Simulation summary

Calculations on polar Pca2₁ ZrO2 with cation-site fractions of 3.12% Sc and 3.12% Ta (zero stress, single Zr30ScTaO64 SQS, homogeneous polarization switching via Pbcm, O ions crossing the cation planes) with HSE06 on r2SCAN+rVV10 geometries (remark: not checked against measurements) yield a switching barrier of 163.8 meV per formula unit. Calculations on Sc-substituted wurtzite AlN (27.1% cation-site substitution) (stress-free, single Al35Sc13N48 special quasirandom structure, collective polarization reversal through the hexagonal-BN-like intermediate) with r²SCAN (remark: not checked against measurements) yield a switching barrier of 116.7 meV per formula unit and an energy of the reversed state relative to the start, with the dopants left in place of 3.0 meV per formula unit. Calculations on Zn and Mo co-doped wurtzite AlN (6.25% and 2.08% of cation sites, respectively) (stress-free, single Al44Zn3MoN48 special quasirandom structure, collective polarization reversal through the hexagonal-BN-like intermediate) with PBEsol (remark: not checked against measurements) yield a switching barrier of 176.4 meV per formula unit, an energy of the reversed state relative to the start, with the dopants left in place of -5.1 meV per formula unit and a spontaneous polarization (half the charge switched along c) of 132.2 μC/cm². Calculations on In-doped polar orthorhombic HfO2 (Pca2₁) with In on 18.8% of cation sites and charge-compensating vacancies on 4.69% of O sites (zero stress, single Hf26In6O61 SQS, homogeneous polarization switching via Pbcm, O ions crossing the cation planes) with PBEsol (remark: not checked against measurements) yield a switching barrier of 179.4 meV per formula unit, an energy of the reversed state relative to the start, with the dopants left in place of -1.3 meV per formula unit and a spontaneous polarization (half the charge switched along c) of 71.1 μC/cm². Calculations on wurtzite Al0.75Sc0.25N with Ga on 25% of the cation sites (stress-free, one quasi-random Al24Sc12Ga12N48 cell, uniform polarization reversal through the layered hexagonal structure) with r2SCAN+rVV10 (remark: not checked against measurements) yield a switching barrier of 186.3 meV per formula unit and an energy of the reversed state relative to the start, with the dopants left in place of 3.6 meV per formula unit. Calculations on Sc-doped polar orthorhombic HfO2 (Pca2₁) with Sc on 6.25% of cation sites and charge-compensating vacancies on 1.56% of O sites (-3% biaxially strained (001) film, disorder represented by a single Hf30Sc2O63 SQS, concerted polarization flip via Pbcm as the oxygens pass between cations from one side of their plane to the other) with r2SCAN+rVV10 (remark: not checked against measurements) yield a switching barrier of 124.9 meV per formula unit, an energy of the reversed state relative to the start, with the dopants left in place of 1.6 meV per formula unit and a spontaneous polarization (half the charge switched along c) of 66.2 μC/cm². Calculations on wurtzite GaN alloyed with Mg at 2.08% of the metal sites and O at 2.08% of the non-metal sites (stress-free, single Ga47MgN47O special quasirandom structure, collective polarization reversal through the hexagonal-BN-like intermediate) with r²SCAN (remark: not checked against measurements) yield a switching barrier of 473.6 meV per formula unit and an energy of the reversed state relative to the start, with the dopants left in place of 0.0 meV per formula unit. With LDA, we obtain for Si-doped, O-deficient polar orthorhombic Pca2_1 Hf0.5Zr0.5O2 with Si on 6.25% of cation sites and uncompensated vacancies on 3.12% of O sites (zero stress, single Hf15Zr15Si2O62 SQS, homogeneous polarization switching via the tetragonal phase) (remark: not checked against measurements; the polar phase is strongly distorted) a switching barrier of 56.8 meV per formula unit, an energy of the reversed state relative to the start, with the dopants left in place of 55.1 meV per formula unit and a spontaneous polarization (half the charge switched along c) of 43.1 μC/cm².